Relaxed structures from a DFT study of a neutral S atom on Si's site in clean Si(001)-2×1, strained by −1.5% in its plane

They can include metastable forms and reference structures, such as a clean host or a free molecule. Learned potentials proposed many of the starting structures, and made any amorphous part.

A slab (H32SSi223), relaxed in r2SCAN+rVV10 with the first 64 atoms held:
256
Lattice="15.1441 0 0 0 15.1441 0 0 0 32.5" pbc="T T F"
H 1.122 1.893 6
H 2.664 1.893 6
H 4.908 1.893 6
H 6.45 1.893 6
H 8.694 1.893 6
H 10.236 1.893 6
H 12.48 1.893 6
H 14.022 1.893 6
H 1.122 5.679 6
H 2.664 5.679 6
H 4.908 5.679 6
H 6.45 5.679 6
H 8.694 5.679 6
H 10.236 5.679 6
H 12.48 5.679 6
H 14.022 5.679 6
H 1.122 9.465 6
H 2.664 9.465 6
H 4.908 9.465 6
H 6.45 9.465 6
H 8.694 9.465 6
H 10.236 9.465 6
H 12.48 9.465 6
H 14.022 9.465 6
H 1.122 13.251 6
H 2.664 13.251 6
H 4.908 13.251 6
H 6.45 13.251 6
H 8.694 13.251 6
H 10.236 13.251 6
H 12.48 13.251 6
H 14.022 13.251 6
Si 0 1.893 6.98
Si 3.786 1.893 6.98
Si 7.572 1.893 6.98
Si 11.358 1.893 6.98
Si 0 5.679 6.98
Si 3.786 5.679 6.98
Si 7.572 5.679 6.98
Si 11.358 5.679 6.98
Si 0 9.465 6.98
Si 3.786 9.465 6.98
Si 7.572 9.465 6.98
Si 11.358 9.465 6.98
Si 0 13.251 6.98
Si 3.786 13.251 6.98
Si 7.572 13.251 6.98
Si 11.358 13.251 6.98
Si 0 0 8.354
Si 3.786 0 8.354
Si 7.572 0 8.354
Si 11.358 0 8.354
Si 0 3.786 8.354
Si 3.786 3.786 8.354
Si 7.572 3.786 8.354
Si 11.358 3.786 8.354
Si 0 7.572 8.354
Si 3.786 7.572 8.354
Si 7.572 7.572 8.354
Si 11.358 7.572 8.354
Si 0 11.358 8.354
Si 3.786 11.358 8.354
Si 7.572 11.358 8.354
Si 11.358 11.358 8.354
Si 1.893 0 9.721
Si 5.679 0 9.729
Si 9.465 0 9.722
Si 13.251 0 9.729
Si 1.893 3.786 9.722
Si 5.679 3.785 9.73
Si 9.465 3.786 9.723
Si 13.251 3.786 9.73
Si 1.893 7.572 9.722
Si 5.679 7.572 9.73
Si 9.465 7.572 9.722
Si 13.251 7.572 9.73
Si 1.893 11.359 9.722
Si 5.679 11.358 9.73
Si 9.465 11.358 9.723
Si 13.251 11.359 9.73
Si 1.893 1.891 11.091
Si 5.679 1.892 11.107
Si 9.465 1.892 11.093
Si 13.251 1.892 11.107
Si 1.893 5.679 11.092
Si 5.679 5.679 11.106
Si 9.465 5.679 11.092
Si 13.252 5.679 11.107
Si 1.893 9.465 11.092
Si 5.679 9.465 11.107
Si 9.465 9.465 11.092
Si 13.252 9.465 11.107
Si 1.893 13.253 11.091
Si 5.679 13.252 11.107
Si 9.465 13.252 11.093
Si 13.251 13.252 11.107
Si 0.009 1.89 12.473
Si 3.777 1.891 12.473
Si 7.58 1.891 12.473
Si 11.35 1.891 12.474
Si 0.009 5.678 12.474
Si 3.777 5.679 12.473
Si 7.58 5.678 12.473
Si 11.35 5.679 12.473
Si 0.009 9.465 12.474
Si 3.777 9.466 12.473
Si 7.58 9.466 12.473
Si 11.35 9.466 12.474
Si 0.009 13.254 12.473
Si 3.777 13.254 12.473
Si 7.58 13.252 12.473
Si 11.35 13.253 12.474
Si 0.012 3.782 13.845
Si 3.767 3.785 13.845
Si 7.581 3.784 13.846
Si 11.342 3.785 13.846
Si 0.017 7.572 13.848
Si 3.775 7.572 13.847
Si 7.59 7.572 13.846
Si 11.35 7.572 13.847
Si 0.012 11.362 13.845
Si 3.767 11.36 13.845
Si 7.581 11.359 13.846
Si 11.342 11.36 13.846
Si 0.017 0 13.853
Si 3.774 0 13.852
Si 7.589 0 13.85
Si 11.348 0 13.851
Si 5.683 0 15.198
Si 13.255 0 15.201
Si 1.889 3.783 15.249
Si 5.672 3.782 15.191
Si 9.461 3.783 15.246
Si 13.25 3.781 15.19
Si 5.683 7.572 15.192
Si 9.47 7.572 15.247
Si 13.257 7.572 15.196
Si 1.889 11.361 15.249
Si 5.672 11.362 15.191
Si 9.461 11.361 15.246
Si 13.25 11.363 15.19
Si 1.897 0 15.257
Si 9.469 0 15.253
Si 1.897 7.572 15.251
Si 1.893 1.894 16.642
Si 5.677 1.893 16.562
Si 9.464 1.894 16.638
Si 13.25 1.894 16.563
Si 1.891 5.675 16.633
Si 5.677 5.676 16.551
Si 9.469 5.676 16.629
Si 13.258 5.672 16.552
Si 1.891 9.469 16.633
Si 5.677 9.468 16.55
Si 9.469 9.468 16.629
Si 13.257 9.472 16.552
Si 1.893 13.249 16.642
Si 9.464 13.25 16.638
Si 13.25 13.25 16.563
Si 5.677 13.251 16.562
Si 3.827 1.893 17.979
Si 7.531 1.893 17.974
Si 11.395 1.895 17.976
Si 15.103 1.896 17.977
Si 3.824 5.673 17.965
Si 7.532 5.672 17.958
Si 11.404 5.666 17.959
Si 15.106 5.677 17.973
Si 3.824 9.471 17.965
Si 7.532 9.473 17.958
Si 11.404 9.477 17.959
Si 15.106 9.468 17.973
Si 11.395 13.248 17.976
Si 15.103 13.248 17.978
Si 3.827 13.251 17.979
Si 7.531 13.252 17.974
Si 7.489 0.001 19.349
Si 11.39 0 19.346
Si 15.062 0 19.347
Si 7.54 3.788 19.346
Si 3.809 7.572 19.328
Si 7.487 7.573 19.314
Si 11.424 7.572 19.304
Si 15.062 7.572 19.344
Si 7.539 11.356 19.347
Si 3.825 0 19.357
Si 3.87 3.788 19.352
Si 11.437 3.785 19.356
Si 15.1 3.789 19.355
Si 3.87 11.355 19.352
Si 11.437 11.358 19.356
Si 15.1 11.355 19.356
Si 9.458 7.572 20.523
Si 1.865 0 20.606
Si 9.435 0 20.605
Si 1.918 3.787 20.604
Si 9.487 3.78 20.618
Si 1.865 7.573 20.601
Si 1.918 11.357 20.604
Si 9.486 11.364 20.618
Si 5.656 0 20.846
Si 13.22 -0.001 20.83
Si 5.717 3.786 20.838
Si 5.644 7.571 20.796
Si 13.224 7.571 20.828
Si 5.717 11.358 20.838
Si 13.272 3.796 20.85
Si 13.272 11.347 20.851
Si 9.531 5.714 21.896
Si 9.531 9.43 21.896
Si 1.893 1.895 21.957
Si 9.457 1.886 21.966
Si 1.89 5.68 21.954
Si 1.89 9.465 21.955
Si 1.893 13.25 21.956
Si 9.457 13.258 21.966
Si 13.251 1.889 22.248
Si 5.656 5.703 22.232
Si 5.655 9.44 22.232
Si 13.252 13.254 22.248
Si 5.687 1.897 22.262
Si 13.221 5.694 22.264
Si 13.221 9.449 22.264
Si 5.687 13.246 22.261
Si 7.725 5.768 23.371
Si 7.724 9.373 23.371
Si 0.102 1.778 23.512
Si 7.682 1.797 23.532
Si 3.683 2.009 23.511
Si 11.255 1.988 23.507
Si 3.675 5.57 23.517
Si 11.209 5.735 23.517
Si 0.091 5.793 23.502
Si 0.091 9.347 23.504
Si 11.209 9.409 23.517
Si 3.675 9.576 23.518
Si 3.683 13.137 23.51
Si 11.254 13.159 23.506
Si 7.682 13.345 23.532
Si 0.103 13.361 23.51
Si 0.985 3.789 24.248
Si 0.985 11.351 24.248
Si 2.797 0.001 24.252
Si 10.35 0.001 24.272
Si 8.605 3.802 24.298
Si 2.781 7.573 24.259
Si 8.603 11.34 24.297
S 8.237 7.571 24.628
Si 10.815 3.841 24.895
Si 10.671 7.572 24.943
Si 10.813 11.304 24.892
Si 8.14 -0.001 25.029
Si 3.198 3.786 25.01
Si 0.571 7.569 25.005
Si 3.198 11.36 25.011
Si 0.587 15.142 25.007

A slab (H32SSi223), relaxed in r2SCAN+rVV10 with the first 64 atoms held:
256
Lattice="15.1441 0 0 0 15.1441 0 0 0 32.5" pbc="T T F"
H 1.122 1.893 6
H 2.664 1.893 6
H 4.908 1.893 6
H 6.45 1.893 6
H 8.694 1.893 6
H 10.236 1.893 6
H 12.48 1.893 6
H 14.022 1.893 6
H 1.122 5.679 6
H 2.664 5.679 6
H 4.908 5.679 6
H 6.45 5.679 6
H 8.694 5.679 6
H 10.236 5.679 6
H 12.48 5.679 6
H 14.022 5.679 6
H 1.122 9.465 6
H 2.664 9.465 6
H 4.908 9.465 6
H 6.45 9.465 6
H 8.694 9.465 6
H 10.236 9.465 6
H 12.48 9.465 6
H 14.022 9.465 6
H 1.122 13.251 6
H 2.664 13.251 6
H 4.908 13.251 6
H 6.45 13.251 6
H 8.694 13.251 6
H 10.236 13.251 6
H 12.48 13.251 6
H 14.022 13.251 6
Si 0 1.893 6.98
Si 3.786 1.893 6.98
Si 7.572 1.893 6.98
Si 11.358 1.893 6.98
Si 0 5.679 6.98
Si 3.786 5.679 6.98
Si 7.572 5.679 6.98
Si 11.358 5.679 6.98
Si 0 9.465 6.98
Si 3.786 9.465 6.98
Si 7.572 9.465 6.98
Si 11.358 9.465 6.98
Si 0 13.251 6.98
Si 3.786 13.251 6.98
Si 7.572 13.251 6.98
Si 11.358 13.251 6.98
Si 0 0 8.354
Si 3.786 0 8.354
Si 7.572 0 8.354
Si 11.358 0 8.354
Si 0 3.786 8.354
Si 3.786 3.786 8.354
Si 7.572 3.786 8.354
Si 11.358 3.786 8.354
Si 0 7.572 8.354
Si 3.786 7.572 8.354
Si 7.572 7.572 8.354
Si 11.358 7.572 8.354
Si 0 11.358 8.354
Si 3.786 11.358 8.354
Si 7.572 11.358 8.354
Si 11.358 11.358 8.354
Si 1.892 0 9.723
Si 5.679 0 9.729
Si 9.465 0 9.722
Si 13.251 0 9.73
Si 1.893 3.787 9.723
Si 5.679 3.786 9.729
Si 9.466 3.786 9.722
Si 13.251 3.786 9.729
Si 1.893 7.572 9.723
Si 5.679 7.572 9.729
Si 9.465 7.572 9.722
Si 13.251 7.572 9.729
Si 1.893 11.358 9.723
Si 5.679 11.358 9.729
Si 9.466 11.358 9.722
Si 13.251 11.358 9.729
Si 1.892 1.893 11.093
Si 5.68 1.893 11.105
Si 9.466 1.893 11.092
Si 13.251 1.893 11.105
Si 1.892 5.679 11.094
Si 5.68 5.679 11.106
Si 9.466 5.679 11.093
Si 13.251 5.679 11.106
Si 1.892 9.465 11.094
Si 5.679 9.465 11.106
Si 9.466 9.465 11.092
Si 13.251 9.465 11.105
Si 1.891 13.251 11.095
Si 5.68 13.251 11.106
Si 9.467 13.251 11.093
Si 13.251 13.251 11.105
Si 0.006 1.893 12.474
Si 3.778 1.893 12.471
Si 7.581 1.892 12.472
Si 11.351 1.894 12.473
Si 0.006 5.679 12.476
Si 3.779 5.68 12.473
Si 7.581 5.679 12.473
Si 11.351 5.68 12.474
Si 0.006 9.464 12.474
Si 3.778 9.465 12.473
Si 7.581 9.466 12.472
Si 11.351 9.466 12.473
Si 0.005 13.25 12.476
Si 3.778 13.252 12.472
Si 7.581 13.25 12.472
Si 11.352 13.252 12.474
Si 0.009 0.001 13.849
Si 3.775 0.001 13.845
Si 7.59 -0.001 13.845
Si 11.35 0.001 13.847
Si 0.007 3.785 13.849
Si 3.77 3.786 13.846
Si 7.583 3.785 13.846
Si 11.343 3.786 13.848
Si 0.013 7.572 13.85
Si 3.778 7.572 13.847
Si 7.592 7.573 13.846
Si 11.351 7.573 13.848
Si 0.006 11.356 13.85
Si 3.769 11.359 13.846
Si 7.584 11.358 13.847
Si 11.344 11.358 13.848
Si 5.684 -0.001 15.19
Si 13.25 0.006 15.205
Si 1.889 3.785 15.245
Si 5.676 3.783 15.193
Si 9.462 3.785 15.247
Si 13.245 3.786 15.201
Si 1.897 7.574 15.245
Si 5.687 7.573 15.193
Si 9.472 7.575 15.248
Si 13.254 7.574 15.203
Si 1.888 11.356 15.245
Si 5.675 11.359 15.193
Si 9.464 11.36 15.247
Si 13.245 11.358 15.202
Si 1.893 15.142 15.242
Si 9.472 15.142 15.246
Si 1.886 1.889 16.626
Si 5.681 1.889 16.556
Si 9.468 1.89 16.631
Si 13.241 1.899 16.574
Si 1.893 5.679 16.626
Si 5.686 5.677 16.554
Si 9.471 5.68 16.629
Si 13.249 5.679 16.565
Si 1.897 9.465 16.632
Si 5.684 9.466 16.557
Si 9.474 9.468 16.633
Si 13.251 9.466 16.571
Si 1.885 13.25 16.626
Si 5.678 13.252 16.555
Si 9.467 13.252 16.633
Si 13.244 13.254 16.565
Si 3.819 1.875 17.956
Si 7.539 1.881 17.965
Si 11.383 1.9 17.99
Si 15.105 1.896 17.974
Si 3.828 5.676 17.958
Si 7.542 5.677 17.965
Si 11.392 5.679 17.978
Si 15.11 5.683 17.968
Si 3.83 9.466 17.968
Si 7.542 9.477 17.964
Si 11.396 9.475 17.986
Si 15.115 9.47 17.973
Si 3.816 13.242 17.957
Si 7.534 13.252 17.963
Si 11.391 13.255 17.98
Si 15.103 13.256 17.97
Si 15.051 0.003 19.348
Si 3.851 3.775 19.316
Si 7.55 3.778 19.33
Si 15.107 3.793 19.343
Si 3.829 7.565 19.335
Si 7.516 7.577 19.329
Si 11.405 7.572 19.349
Si 15.081 7.574 19.343
Si 3.869 11.358 19.342
Si 7.543 11.366 19.342
Si 15.11 11.365 19.344
Si 3.803 15.128 19.332
Si 7.492 15.137 19.348
Si 11.38 0.004 19.358
Si 11.413 3.798 19.372
Si 11.429 11.369 19.366
Si 1.922 3.781 20.597
Si 1.886 7.571 20.606
Si 9.448 7.623 20.61
Si 1.922 11.36 20.6
Si 9.478 11.386 20.627
Si 1.855 15.136 20.602
Si 9.429 15.123 20.624
Si 9.46 3.773 20.659
Si 13.211 0.01 20.84
Si 5.707 3.736 20.777
Si 13.277 3.798 20.829
Si 5.677 7.6 20.807
Si 13.242 7.589 20.823
Si 5.714 11.358 20.821
Si 13.285 11.371 20.835
Si 5.632 15.108 20.808
Si 1.875 1.889 21.945
Si 1.952 5.672 21.948
Si 9.577 5.727 21.916
Si 9.436 1.861 21.981
Si 1.911 9.467 21.951
Si 9.486 9.499 21.968
Si 1.889 13.246 21.96
Si 9.455 13.256 21.996
Si 5.636 5.648 22.123
Si 5.634 1.86 22.198
Si 13.233 1.911 22.246
Si 13.284 5.699 22.226
Si 5.698 9.475 22.242
Si 13.267 9.474 22.239
Si 5.683 13.236 22.252
Si 13.245 13.263 22.251
S 7.717 5.679 23.293
Si 7.582 1.696 23.492
Si 0.09 1.792 23.508
Si 3.666 1.992 23.488
Si 11.233 2.011 23.512
Si 3.741 5.549 23.541
Si 11.292 5.625 23.513
Si 0.145 5.799 23.496
Si 0.121 9.355 23.497
Si 7.696 9.361 23.481
Si 3.703 9.581 23.496
Si 11.273 9.588 23.483
Si 3.685 13.127 23.508
Si 11.259 13.156 23.523
Si 7.664 13.347 23.537
Si 0.096 13.365 23.512
Si 8.651 3.65 23.883
Si 10.355 0.006 24.232
Si 1.013 3.787 24.24
Si 2.841 7.571 24.246
Si 8.591 11.348 24.22
Si 0.993 11.363 24.249
Si 2.789 15.13 24.241
Si 10.409 7.606 24.261
Si 0.579 0.006 24.998
Si 3.226 3.758 25.014
Si 10.688 3.835 24.967
Si 0.628 7.573 24.995
Si 8.175 7.55 24.965
Si 3.207 11.351 25.006
Si 10.786 11.356 24.99
Si 8.156 15.133 25.03

A slab (H32SSi223), relaxed in r2SCAN+rVV10 with the first 64 atoms held:
256
Lattice="15.1441 0 0 0 15.1441 0 0 0 32.5" pbc="T T F"
H 1.122 1.893 6
H 2.664 1.893 6
H 4.908 1.893 6
H 6.45 1.893 6
H 8.694 1.893 6
H 10.236 1.893 6
H 12.48 1.893 6
H 14.022 1.893 6
H 1.122 5.679 6
H 2.664 5.679 6
H 4.908 5.679 6
H 6.45 5.679 6
H 8.694 5.679 6
H 10.236 5.679 6
H 12.48 5.679 6
H 14.022 5.679 6
H 1.122 9.465 6
H 2.664 9.465 6
H 4.908 9.465 6
H 6.45 9.465 6
H 8.694 9.465 6
H 10.236 9.465 6
H 12.48 9.465 6
H 14.022 9.465 6
H 1.122 13.251 6
H 2.664 13.251 6
H 4.908 13.251 6
H 6.45 13.251 6
H 8.694 13.251 6
H 10.236 13.251 6
H 12.48 13.251 6
H 14.022 13.251 6
Si 0 1.893 6.98
Si 3.786 1.893 6.98
Si 7.572 1.893 6.98
Si 11.358 1.893 6.98
Si 0 5.679 6.98
Si 3.786 5.679 6.98
Si 7.572 5.679 6.98
Si 11.358 5.679 6.98
Si 0 9.465 6.98
Si 3.786 9.465 6.98
Si 7.572 9.465 6.98
Si 11.358 9.465 6.98
Si 0 13.251 6.98
Si 3.786 13.251 6.98
Si 7.572 13.251 6.98
Si 11.358 13.251 6.98
Si 0 0 8.354
Si 3.786 0 8.354
Si 7.572 0 8.354
Si 11.358 0 8.354
Si 0 3.786 8.354
Si 3.786 3.786 8.354
Si 7.572 3.786 8.354
Si 11.358 3.786 8.354
Si 0 7.572 8.354
Si 3.786 7.572 8.354
Si 7.572 7.572 8.354
Si 11.358 7.572 8.354
Si 0 11.358 8.354
Si 3.786 11.358 8.354
Si 7.572 11.358 8.354
Si 11.358 11.358 8.354
Si 1.893 0 9.723
Si 5.679 0 9.729
Si 9.466 0 9.722
Si 13.251 0 9.729
Si 1.892 3.786 9.723
Si 5.679 3.786 9.729
Si 9.465 3.786 9.722
Si 13.251 3.787 9.729
Si 1.893 7.572 9.723
Si 5.679 7.572 9.729
Si 9.466 7.572 9.722
Si 13.251 7.572 9.729
Si 1.892 11.358 9.723
Si 5.679 11.358 9.729
Si 9.465 11.358 9.722
Si 13.251 11.358 9.73
Si 1.892 1.893 11.094
Si 5.679 1.893 11.106
Si 9.466 1.893 11.092
Si 13.251 1.894 11.105
Si 1.892 5.679 11.094
Si 5.68 5.679 11.106
Si 9.466 5.679 11.093
Si 13.251 5.679 11.106
Si 1.892 9.465 11.093
Si 5.68 9.465 11.105
Si 9.466 9.465 11.092
Si 13.251 9.465 11.105
Si 1.891 13.251 11.095
Si 5.68 13.251 11.106
Si 9.467 13.251 11.093
Si 13.251 13.252 11.105
Si 0.005 1.893 12.474
Si 3.779 1.893 12.472
Si 7.581 1.892 12.472
Si 11.351 1.893 12.473
Si 0.006 5.679 12.476
Si 3.778 5.679 12.473
Si 7.581 5.679 12.473
Si 11.351 5.679 12.474
Si 0.006 9.465 12.474
Si 3.778 9.465 12.471
Si 7.581 9.465 12.472
Si 11.351 9.465 12.473
Si 0.005 13.251 12.476
Si 3.778 13.251 12.472
Si 7.581 13.251 12.473
Si 11.352 13.251 12.474
Si 0.006 0.002 13.85
Si 3.77 0 13.845
Si 7.584 0 13.847
Si 11.344 0.001 13.847
Si 3.778 3.786 13.847
Si 7.591 3.785 13.846
Si 11.351 3.785 13.848
Si 0.007 7.572 13.85
Si 3.77 7.573 13.846
Si 7.583 7.573 13.846
Si 11.343 7.573 13.848
Si 0.01 11.356 13.849
Si 3.776 11.357 13.845
Si 7.591 11.358 13.846
Si 11.35 11.357 13.848
Si 0.013 3.785 13.85
Si 1.888 0.001 15.244
Si 5.676 0 15.193
Si 13.245 0 15.202
Si 1.897 3.784 15.245
Si 5.687 3.785 15.194
Si 9.472 3.783 15.248
Si 13.253 3.784 15.203
Si 1.889 7.574 15.245
Si 5.676 7.575 15.194
Si 9.462 7.574 15.248
Si 13.244 7.572 15.201
Si 1.894 11.36 15.242
Si 5.684 11.359 15.191
Si 9.472 11.359 15.247
Si 13.251 11.352 15.205
Si 9.464 15.143 15.247
Si 1.898 1.893 16.631
Si 5.684 1.893 16.558
Si 9.473 1.89 16.633
Si 13.251 1.892 16.571
Si 1.893 5.679 16.626
Si 5.685 5.681 16.555
Si 9.471 5.678 16.629
Si 13.248 5.68 16.565
Si 1.887 9.469 16.626
Si 5.682 9.469 16.558
Si 9.468 9.467 16.632
Si 13.241 9.459 16.575
Si 13.245 13.249 16.564
Si 1.887 13.252 16.626
Si 5.677 13.25 16.555
Si 9.467 13.25 16.633
Si 3.83 1.892 17.969
Si 7.542 1.882 17.965
Si 11.395 1.883 17.986
Si 15.115 1.888 17.972
Si 3.828 5.681 17.959
Si 7.542 5.681 17.965
Si 11.392 5.679 17.979
Si 15.11 5.676 17.967
Si 3.819 9.482 17.956
Si 7.54 9.477 17.967
Si 11.383 9.457 17.991
Si 15.106 9.464 17.973
Si 11.392 13.248 17.979
Si 15.103 13.247 17.968
Si 3.817 13.261 17.958
Si 7.533 13.251 17.963
Si 3.869 0 19.344
Si 3.83 3.793 19.337
Si 7.515 3.783 19.33
Si 11.405 3.787 19.349
Si 15.081 3.785 19.341
Si 3.851 7.583 19.317
Si 7.551 7.579 19.332
Si 15.107 7.566 19.342
Si 3.804 11.374 19.333
Si 7.492 11.366 19.348
Si 15.052 11.356 19.347
Si 7.542 15.136 19.342
Si 15.111 15.137 19.344
Si 11.411 7.559 19.374
Si 11.38 11.355 19.358
Si 11.429 15.133 19.365
Si 9.448 3.735 20.611
Si 1.886 3.788 20.606
Si 1.921 7.575 20.598
Si 1.856 11.366 20.601
Si 9.429 11.381 20.625
Si 1.922 15.141 20.602
Si 9.478 15.115 20.625
Si 9.46 7.58 20.664
Si 5.714 0 20.823
Si 5.677 3.759 20.809
Si 13.243 3.769 20.822
Si 5.706 7.62 20.78
Si 13.277 7.562 20.828
Si 5.633 11.394 20.809
Si 13.213 11.351 20.837
Si 13.286 15.13 20.832
Si 1.909 1.891 21.949
Si 9.581 5.626 21.925
Si 1.877 9.468 21.942
Si 9.484 1.857 21.963
Si 1.95 5.685 21.951
Si 9.441 9.496 21.978
Si 9.455 13.248 21.999
Si 1.89 13.253 21.962
Si 5.635 5.71 22.129
Si 5.7 1.883 22.245
Si 13.267 1.883 22.236
Si 13.287 5.66 22.223
Si 13.237 9.45 22.243
Si 5.636 9.498 22.2
Si 13.246 13.24 22.25
Si 5.684 13.265 22.254
S 7.718 5.677 23.301
Si 3.701 1.784 23.495
Si 11.272 1.771 23.477
Si 0.119 2.001 23.495
Si 7.699 1.993 23.482
Si 0.142 5.557 23.5
Si 11.301 5.736 23.516
Si 3.738 5.813 23.546
Si 3.666 9.371 23.488
Si 11.239 9.356 23.508
Si 0.092 9.565 23.506
Si 7.587 9.659 23.491
Si 0.096 13.132 23.513
Si 7.666 13.154 23.541
Si 3.686 13.378 23.51
Si 11.261 13.354 23.524
Si 8.653 7.702 23.877
Si 8.596 0.006 24.224
Si 2.833 3.792 24.246
Si 1.009 7.568 24.242
Si 2.789 11.377 24.244
Si 10.359 11.359 24.234
Si 0.99 15.136 24.249
Si 10.413 3.756 24.253
Si 3.204 0.013 25.002
Si 10.793 0.008 24.994
Si 0.62 3.779 24.998
Si 8.182 3.8 24.969
Si 10.695 7.532 24.961
Si 3.222 7.606 25.015
Si 0.58 11.348 25.002
Si 8.16 11.364 25.031
